Computed values

## ZnCu2ICl3 (No. 8)
r2SCAN results
mass per unit volume: 4.194 g/cm^3
mean NN distance: 2.349 Å
a-axis lattice constant: 7.741 Å
b-axis lattice constant: 8.073 Å
c-axis lattice parameter: 5.402 Å
conventional unit cell angle β: 92.93 °

## MgInZr8Cu2 (I4/mmm)
r2SCAN results
mass per unit volume: 6.560 g/cm^3
mean NN distance: 3.001 Å
a-axis lattice constant: 4.487 Å
c-axis lattice parameter: 25.05 Å
avg. distance from Mg to its 12 NNs: 3.198 Å
avg. distance from In to its 12 NNs: 3.198 Å

## Ga4InAs4P (No. 44)
r2SCAN results
mass per unit volume: 5.164 g/cm^3
mean NN distance: 2.454 Å
a-axis lattice constant: 4.033 Å
b-axis lattice constant: 4.033 Å
c-axis lattice parameter: 28.64 Å
⟨dNN⟩ (P site, 4-fold coordination): 2.406 Å

## TlIrBe4 (No. 216)
r2SCAN results
mass per unit volume: 10.77 g/cm^3
mean NN distance: 2.385 Å
a-axis lattice constant: 6.437 Å
⟨dNN⟩ (Tl site, 16-fold coordination): 2.701 Å

## TiP (No. 187)
r2SCAN results
mass per unit volume: 4.134 g/cm^3
mean NN distance: 2.525 Å
a-axis lattice constant: 3.369 Å
c-axis lattice parameter: 3.221 Å
⟨dNN⟩ (P site, 6-fold coordination): 2.525 Å
measured: TiP (phase not stated): density 4.08 g/cm³ (hexagonal)

## SrBaO2 (No. 51)
r2SCAN results
mass per unit volume: 5.651 g/cm^3
mean NN distance: 2.664 Å
avg. distance from Ba to its 6 NNs: 2.665 Å
avg. distance from Sr to its 6 NNs: 2.665 Å

## InAl3P4 (Pmm2)
HSE06 results
mass per unit volume: 3.062 g/cm^3
mean NN distance: 2.389 Å
a-axis lattice constant: 3.942 Å
b-axis lattice constant: 7.892 Å
c-axis lattice parameter: 5.574 Å
⟨dNN⟩ (P site, 4-fold coordination): 2.417 Å

## TaNbMo (Imma)
r2SCAN results
mass per unit volume: 11.53 g/cm^3
mean NN distance: 2.792 Å
a-axis lattice constant: 5.256 Å
b-axis lattice constant: 5.411 Å
c-axis lattice parameter: 7.490 Å
⟨dNN⟩ (Ta site, 16-fold coordination): 3.155 Å

## Bi2Al2In3 (No. 12)
PBEsol results
mass per unit volume: 7.604 g/cm^3
mean NN distance: 2.870 Å
a-axis lattice constant: 15.42 Å
b-axis lattice constant: 5.158 Å
c-axis lattice parameter: 4.487 Å
conventional unit cell angle β: 92.58 °

## SnZnPtRh (No. 47)
r2SCAN results
mass per unit volume: 12.87 g/cm^3
mean NN distance: 2.737 Å
a-axis lattice constant: 3.642 Å
b-axis lattice constant: 4.087 Å
c-axis lattice parameter: 4.177 Å
⟨dNN⟩ (Sn site, 12-fold coordination): 2.810 Å

## L12 Pt3Ni (No. 221)
r2SCAN results
remark: doubtful
mass per unit volume: 18.70 g/cm^3

## Pb2SiGe3 (No. 8)
r2SCAN results
mass per unit volume: 6.575 g/cm^3
mean NN distance: 2.511 Å
a-axis lattice constant: 14.11 Å
b-axis lattice constant: 4.276 Å
c-axis lattice parameter: 6.111 Å
conventional unit cell angle β: 115.2 °

## Ir2TaNb5 (No. 115)
r2SCAN results
mass per unit volume: 12.53 g/cm^3
mean NN distance: 2.646 Å
a-axis lattice constant: 5.140 Å
c-axis lattice parameter: 5.166 Å
⟨dNN⟩ (Nb site, 14-fold coordination): 2.992 Å

## Ba2Mg2Te3Se (Pm)
r2SCAN results
mass per unit volume: 5.014 g/cm^3
mean NN distance: 3.034 Å
a-axis lattice constant: 7.686 Å
b-axis lattice constant: 4.427 Å
c-axis lattice parameter: 8.056 Å
conventional unit cell angle β: 108.5 °

## MgIn2SeS2Te (P1)
r2SCAN results
mass per unit volume: 4.279 g/cm^3
mean NN distance: 2.536 Å
a-axis lattice constant: 5.853 Å
b-axis lattice constant: 6.012 Å
c-axis lattice parameter: 7.011 Å
⟨dNN⟩ (In site, 4-fold coordination): 2.593 Å

## LaTiSi3 (P63/mmc)
r2SCAN results
mass per unit volume: 4.660 g/cm^3
mean NN distance: 2.596 Å
a-axis lattice constant: 6.153 Å
c-axis lattice parameter: 5.891 Å
⟨dNN⟩ (Ti site, 8-fold coordination): 2.693 Å

## Pb5SrTe6 (No. 12)
HSE06 results
mass per unit volume: 7.427 g/cm^3
mean NN distance: 3.254 Å
a-axis lattice constant: 8.029 Å
b-axis lattice constant: 13.90 Å
c-axis lattice parameter: 8.026 Å
conventional unit cell angle β: 109.5 °

## MoTi2NbB4 (No. 38)
r2SCAN results
mass per unit volume: 6.414 g/cm^3
mean NN distance: 2.090 Å
a-axis lattice constant: 6.179 Å
b-axis lattice constant: 3.215 Å
c-axis lattice parameter: 8.545 Å
⟨dNN⟩ (Ti site, 7-fold coordination): 2.383 Å

## FeZr2Ge (No. 11)
r2SCAN results
mass per unit volume: 7.247 g/cm^3
mean NN distance: 2.570 Å
a-axis lattice constant: 5.436 Å
b-axis lattice constant: 3.836 Å
c-axis lattice parameter: 7.295 Å
conventional unit cell angle β: 110.5 °

## Sn7Si3 (No. 160)
PBEsol results
mass per unit volume: 5.067 g/cm^3
mean NN distance: 2.626 Å
a-axis lattice constant: 4.390 Å
c-axis lattice parameter: 53.92 Å
⟨dNN⟩ (Sn site, 4-fold coordination): 2.733 Å

## AlPdNiMg (No. 139)
r2SCAN results
mass per unit volume: 6.439 g/cm^3
mean NN distance: 2.570 Å
a-axis lattice constant: 4.179 Å
c-axis lattice parameter: 12.78 Å
avg. distance from Ni to its 13 NNs: 2.752 Å
avg. distance from Pd to its 13 NNs: 2.750 Å

## GaCuSeS (No. 9)
r2SCAN results
mass per unit volume: 5.034 g/cm^3
mean NN distance: 2.318 Å
a-axis lattice constant: 7.728 Å
b-axis lattice constant: 7.729 Å
c-axis lattice parameter: 6.615 Å
conventional unit cell angle β: 125.3 °

## IrCdAgH6 (No. 216)
HSE06 results
mass per unit volume: 8.306 g/cm^3
mean NN distance: 1.838 Å
a-axis lattice constant: 6.943 Å
⟨dNN⟩ (Ag site, 12-fold coordination): 2.456 Å

## Ca4Mg2SbAsBi2 (No. 8)
r2SCAN results
mass per unit volume: 4.683 g/cm^3
mean NN distance: 2.949 Å
a-axis lattice constant: 17.54 Å
b-axis lattice constant: 4.610 Å
c-axis lattice parameter: 7.224 Å
conventional unit cell angle β: 90.29 °